With DFT-r2SCAN, we obtain for niobium (Im-3m, no. 229) (in tension along [110], other stresses relaxed) (remark: not checked against measurements; the structure may change to another form before the highest stress; in r2SCAN an instability sets in before the peak) an ε_eng at peak tensile stress of 37.5 %. Calculations on the recoil ejection of O from the surface of bare α-Al2O3(1-102) (kick along the outward normal to the O atom, which has 3 O-Al bonds to the surface and is outermost, 1.22 nm² cell at 0 K, one trajectory after a recoil of 11.69 eV) with r²SCAN molecular dynamics yield a maximum force opposing ejection of the O atom of 5.57 eV/Å, a vertical rise Δz of O at maximum force of 1.07 Å, an exit angle relative to the surface normal as the oxygen breaks free of 21 degrees, a lateral KE of the ejected O as it comes clear of 0.11 eV, a slab KE as O clears the surface of 0.80 eV and a Δr_max of the slab atoms as the ejected O comes clear of 0.40 Å. With optB88-vdW//rev-vdW-DF2, we obtain for N2 adsorbed on the Co/Si termination of CoSi2(110) (remark: the same calculation in rev-vdW-DF2 missed its lab check on binding energies) a Gibbs free energy change on adsorption (harmonic) at 200 °C and 10 Pa of 0.43 eV, a Gibbs free energy change on adsorption (harmonic) at 300 °C and 10 Pa of 0.65 eV and a Gibbs free energy change on adsorption (harmonic) at 400 °C and 10 Pa of 0.87 eV. With LAK on r²SCAN geometries, we obtain for ZnO:Si (P6₃mc) with [Si] = 5.9×10²⁰ cm⁻³ (1.39% of Zn sites) (periodic array of neutral dopants, at the undoped r2SCAN lattice, no spin-orbit coupling) (remark: the same calculation in HSE06 missed its lab check) a free-carrier optical mass for light polarised along c (rigid-band host, equal electron concentration) of 0.458 m0 and an optical effective mass perpendicular to the c axis (undoped host, rigid bands, same electron concentration) of 0.475 m0. Calculations on NCCN* → 2 CN* on Mo(321) with rev-vdW-DF2 (remark: this method missed its lab check) yield an activation energy from the adsorbed reactant of 0.02 eV. With rev-vdW-DF2//r²SCAN+rVV10, we obtain for the reaction N-H* + GeCl4 → N-GeCl3* + HCl on amorphous Si3N4 with 4.3 NH2 and 4.3 NH per nm² (1.16 nm² cell) (remark: r2SCAN+rVV10 missed its lab check on barriers; its edge-sharing tetrahedra may be unusually reactive; one patch of a glass that a learned potential made; the slab has a lower form) an apparent barrier (transition state vs. separated reactants) of -0.30 eV. Calculations on the gas-phase dissociation Ta(NtBu)(NEtMe)2 → Ta(NtBu)(NEtMe) + NEtMe with PBE0-D3(BJ)//ωB97X-D3(BJ) (remark: not checked against measurements) yield a bond dissociation energy at 0 K of 3.91 eV. Calculations on regular network O atom close to the interface in model 2 of amorphous SiO2 on amorphous InGaZnO4 (2.1 Å into the amorphous InGaZnO4 from interface 2, total charge +1, reaction: O-H → H on another O, sought towards the channel's middle) with DFT-HSE06 (remark: one path at one site in one model; an end point may not be fully relaxed; not checked against measurements) yield an Ea,rev of 1.70 eV. With PBE0-D3(BJ), we obtain for the gas-phase reaction Y(OEt)3 + NH3 → Y(NH2)(OEt)2 + EtOH (remark: not checked against measurements; the saddle lies below the separated products; the reactants first form a complex; the barrier from the reactants' complex may be much higher) an enthalpy of activation, ΔH‡, at T = 298 K for a single step, with separated reactants as the zero of enthalpy of -32.7 kJ/mol and an activation entropy at 298 K and 1 bar for a single step, relative to separated reactants of -173 J/(mol K). Calculations on the silicon–rhodium neutral-atom pair in isolation (lowest electronic state found, relative to the separate atoms) with scalar-relativistic r²SCAN (remark: not checked against measurements) yield a potential energy of interaction with the atoms 1.1 Å apart of 57.52 eV, a potential energy of interaction with the atoms 1.2 Å apart of 33.62 eV, a potential energy of interaction with the atoms 1.3 Å apart of 18.88 eV, a potential energy of interaction with the atoms 1.4 Å apart of 9.681 eV, a potential energy of interaction with the atoms 1.5 Å apart of 3.886 eV and a potential energy of interaction with the atoms 1.6 Å apart of 0.252 eV. With HSE06 ΔSCF on r²SCAN geometries, we obtain for a vacancy of O next to a vacancy of O in HfZrO4 (Pc) (polar orthorhombic phase, Hf and Zr in alternate (001) planes, charge +2, on the O site with 2 Hf at 2.04 to 2.13 Å and 1 Zr at 2.17 Å and the O site with 2 Hf at 2.12 to 2.24 Å and 2 Zr at 2.15 to 2.26 Å, atom: O with 2 Hf at 2.09 to 2.72 Å and 2 Zr at 2.12 to 2.30 Å, 2.3 Å from the defect) (remark: such values missed their lab check) a ΔEB(O 1s) relative to the same site in the perfect lattice of 0.68 eV and an O 1s XPS chemical shift vs. the mean of all oxygen sites in the defect-free crystal of 0.45 eV. Calculations on (La,Y):Hf0.5Zr0.5O2, tetragonal P42/nmc, 3.12% La plus 3.12% Y cation-site substitution with compensating vacancies on 1.56% of O sites (stress-free, one quasi-random Hf15Zr15LaYO63 cell) with DFT (LDA) (remark: not checked against measurements) yield a calculated band-gap energy (counting any defect levels) of 4.13 eV.